* ScCl3 adsorbed on Al/Sc-terminated Al3Sc(111) precovered with 3.4 CH3CH(CH2)CH3 per nm², 1.16 nm² cell: rev-vdW-DF2 (remark: the layer rearranges into a higher form than its reference, and a lower one may exist) net charge of the adsorbed species by Bader analysis -0.52 e, adsorbate-induced work function change 0.64 eV, largest harmonic frequency of the adsorbed species 383 1/cm
* Rh(PF3)2 on the Si-terminated RhSi(011) surface (MnP type, axes b < a < c) with a precoverage of 12.6 Si per nm², slab area 1.58 × 10⁻¹⁴ cm² per cell: rev-vdW-DF2 (remark: the search may have missed a lower arrangement of the layer) net charge of the adsorbed species by Bader analysis -0.63 e, adsorbate-induced work function change 0.20 eV, largest harmonic frequency of the adsorbed species 842 1/cm
* atomic N adsorbed on Al-terminated Al3Ti(110) precovered with 10.7 N per nm², 1.4 nm² cell: rev-vdW-DF2 (remark: the surface itself rearranges) net charge of the adsorbed species by Bader analysis -2.14 e, adsorbate-induced work function change 0.04 eV, largest harmonic frequency of the adsorbed species 605 1/cm
* Ta(NMe2)5 adsorbed on Ge(100)-(2×1), with one H on each dimer atom, coverage 0.78 per nm², intact: r2SCAN+rVV10 (remark: at best metastable, as a reacted form is lower in r2SCAN+rVV10) net charge of the adsorbed species by Bader partitioning -0.01 e, ΔE_vac on adsorption -0.35 eV
* HCOOH adsorbed on Ru(0001) precovered with 9.8 O per nm², 1.02 nm² cell: rev-vdW-DF2 net charge of the adsorbed species by Bader analysis 0.04 e, adsorbate-induced work function change -0.77 eV, largest harmonic frequency of the adsorbed species 3073 1/cm
* Si2Cl6 on Co/Si-terminated CoSi(100) with 1.3 iPr-amd nm⁻² preadsorbed, 1.56 nm² cell, iPr-amd: N,N'-diisopropylacetamidinate: rev-vdW-DF2 net charge of the adsorbed species by Bader analysis -0.80 e, adsorbate-induced work function change 0.83 eV, largest harmonic frequency of the adsorbed species 537 1/cm
* Zr(NMe2)4 adsorbed on bare MgO(100), molecular adsorption, coverage 0.71 nm⁻²: r2SCAN+rVV10 net charge of the adsorbed species by Bader partitioning -0.22 e, ΔE_vac on adsorption -0.05 eV
* RhCl(CO) adsorbed on Rh(211) with a precoverage of 5.6 CO nm⁻², slab area 1.07 × 10⁻¹⁴ cm² per cell: rev-vdW-DF2 (remark: an adsorbed state may be short-lived) net charge of the adsorbed species by Bader analysis -0.35 e, adsorbate-induced work function change 0.11 eV
* atomic P adsorbed on Al/Cu-terminated θ-CuAl2(101): rev-vdW-DF2 net charge of the adsorbed species by Bader analysis -1.77 e, ΔΦ_ads at an area of 1.41 nm² per adsorbate -0.01 eV, largest harmonic frequency of the adsorbed species 246 1/cm
* MoO2Cl2 adsorbed on Si-terminated tetragonal MoSi2(112) precovered with 5.6 I per nm², 1.24 nm² cell: rev-vdW-DF2 (remark: the surface itself rearranges; the layer rearranges into a higher form than its reference, and a lower one may exist; the search may have missed a lower arrangement of the layer) net charge of the adsorbed species by Bader analysis -2.91 e, adsorbate-induced work function change 0.07 eV, largest harmonic frequency of the adsorbed species 645 1/cm
* EtSH adsorbed on α-quartz SiO2(10-10) with 7.6 vicinal silanols per nm², molecular adsorption, coverage 0.76 nm⁻²: r2SCAN+rVV10 net charge of the adsorbed species by Bader partitioning 0.07 e, ΔE_vac on adsorption -0.31 eV
* ZnEt2 adsorbed on hydroxylated monoclinic ZrO2(001), with 7.5 bridging OH per nm², coverage 0.93 per nm², intact: r2SCAN+rVV10 net charge of the adsorbed species by Bader partitioning -0.02 e, ΔE_vac on adsorption 0.12 eV
* OH adsorption on the pristine WC(0001) slab with W termination, molecular adsorption, coverage 1.14 nm⁻²: r2SCAN+rVV10 (remark: at best metastable, as a reacted form is lower in r2SCAN+rVV10) net charge of the adsorbed species by Bader partitioning -0.65 e, work function shift upon adsorption -0.72 eV, absolute net spin population of the adsorbate from Hirshfeld analysis 0.00 μ_B
* Mo((CH3)3CN)2(N(CH3)2)2 adsorbed on Mo(321) precovered with 5.4 CO per nm², slab area 1.67 × 10⁻¹⁴ cm² per cell: rev-vdW-DF2 net charge of the adsorbed species by Bader analysis -1.05 e, adsorbate-induced work function change -1.14 eV, largest harmonic frequency of the adsorbed species 3133 1/cm
* CH3C(CH2)NCHCHN on the Al-terminated (100) surface of NiAl: rev-vdW-DF2 net charge of the adsorbed species by Bader analysis -3.66 e, ΔΦ_ads at an area of 1.0 nm² per adsorbate -0.17 eV, largest harmonic frequency of the adsorbed species 3098 1/cm
* SiH3 adsorbed on Br-precovered (7.9 nm⁻²) Si-terminated TaSi2(10-12), slab area 1.53 × 10⁻¹⁴ cm² per cell: rev-vdW-DF2 (remark: the surface itself rearranges; an adsorbed state may be short-lived; the layer has a lower arrangement that the search missed; may include a further rebuilding of the surface) net charge of the adsorbed species by Bader analysis 0.16 e, adsorbate-induced work function change -0.01 eV, largest harmonic frequency of the adsorbed species 2169 1/cm